GGA-PBEsol gives the titanium iridium oxide TiIr<sub>3</sub>O<sub>8</sub> in P2, No. 3 a density of 10.04 g/cm³, an energy above competing phases of 101 meV/atom and a states at Fermi level of 0.61 per eV per atom.
r²SCAN+U predicts that the chromium vanadium oxide CrV<sub>3</sub>O<sub>8</sub> in P-1, No. 2 has a calculated least direct gap of 0.92 eV.
r²SCAN gives the tantalum molybdenum nitride TaMo<sub>2</sub>N<sub>3</sub> in P3m1, No. 156 a magnetic moment of 0.0 μB/atom.
r²SCAN gives the scandium indium nitride Sc<sub>2</sub>InN<sub>3</sub> in I4mm, No. 107 a formation energy of -1.4 eV/atom.
r²SCAN gives the platinum molybdenum oxide PtMoO<sub>5</sub> in P2<sub>1</sub>/c, No. 14 a density of 7.90 g/cm³, an energy above competing phases of 55 meV/atom and a cohesive energy of 5.02 eV/atom.
r²SCAN+rVV10 gives Rh<sub>2</sub>Si<sub>2</sub>Se in Pbcn, No. 60 a density of 6.97 g/cm³, an energy above competing phases of 333 meV/atom, a cohesive energy of 5.21 eV/atom and a states at Fermi level of 0.33 per eV per atom.
r²SCAN gives intermetallic Ti<sub>2</sub>V<sub>5</sub>Ga in Fm-3m, No. 225 (remark: the magnetic order is undecided) a magnetic moment of 0.2 μB/atom.
r²SCAN gives the yttrium platinum silicide Y<sub>2</sub>Pt<sub>3</sub>Si in R-3m, No. 166 a magnetic moment of 0.0 μB/atom.
G0W0 from HSE06 predicts that NaCuMnGeO<sub>4</sub> in I-4, No. 82 (start: HSE06) has a band gap by G0W0 from HSE06 of 2.21 eV, a least direct gap within one spin by G0W0 from HSE06 of 2.29 eV, a splitting of the conduction edge between the spins by G0W0 from HSE06 of 0.00 eV and a splitting of the valence edge between the spins by G0W0 from HSE06 of 0.00 eV.
r²SCAN gives intermetallic Zr<sub>2</sub>AuIn<sub>2</sub> in P4<sub>2</sub>/mmc, No. 131 a magnetic moment of 0.0 μB/atom.
r²SCAN predicts that the gallium ruthenium oxide Ga<sub>19</sub>Ru<sub>4</sub>O<sub>15</sub> in P-1, No. 2 (spin polarization neglected) has a density of 7.45 g/cm³, a cohesive energy of 4.65 eV/atom and a states at Fermi level of 0.112 per eV per atom.
r²SCAN gives the indium tungsten oxide In<sub>2</sub>W<sub>2</sub>O<sub>5</sub> in C2/m, No. 12 a density of 8.46 g/cm³, an energy above competing phases of 95 meV/atom, a cohesive energy of 5.54 eV/atom and a states at Fermi level of 0.16 per eV per atom.
r²SCAN+U+rVV10 gives Cu3FeRh4O9 in P-6m2 a calculated least direct gap of 0.50 eV.
r²SCAN predicts that intermetallic CaCr<sub>6</sub>Sn in Pmma, No. 51 has a volume of 17 Å³/atom.
r²SCAN+rVV10 predicts that InZrSbO<sub>6</sub> in P321, No. 150 has a calculated least direct gap of 3.65 eV.
r²SCAN+rVV10 gives ScSb<sub>3</sub>Te<sub>6</sub> in Pm, No. 6 a volume of 32 Å³/atom.
r²SCAN gives intermetallic Mn<sub>3</sub>FeNi<sub>4</sub> in I4/mmm, No. 139 a shear modulus of 67 GPa and a Young's modulus of 176 GPa.
GGA-PBEsol gives intermetallic Ti<sub>3</sub>Ni<sub>8</sub>Zn<sub>5</sub> in Pm-3m, No. 221 a shear modulus of 49 GPa and a Young's modulus of 135 GPa.
r²SCAN gives the bismuth ruthenium technetium oxide BiRuTcO<sub>6</sub> in P312, No. 149 a shear modulus of 57 GPa and a Young's modulus of 152 GPa.
r²SCAN+rVV10 predicts that Sr<sub>4</sub>Sb<sub>2</sub>Te in I-42d, No. 122 has a density of 4.87 g/cm³, an energy above competing phases of -33 meV/atom and a cohesive energy of 3.78 eV/atom.
r²SCAN+D4 gives C<sub>14</sub>H<sub>6</sub>N<sub>6</sub>Se in P2<sub>1</sub>, No. 4 a magnetic moment of 0.0 μB/atom.
r²SCAN+U+rVV10 predicts that CoOF in P21/m has a formation energy of -1.4 eV/atom.
r²SCAN+rVV10 predicts that the sodium tin sulfide Na<sub>2</sub>Sn<sub>3</sub>S<sub>4</sub> in R-3m, No. 166 has a bulk modulus of 48 GPa.
r²SCAN+rVV10 gives the copper mercury oxide Cu<sub>2</sub>Hg<sub>2</sub>O<sub>5</sub> in P1, No. 1 a formation energy of -0.5 eV/atom.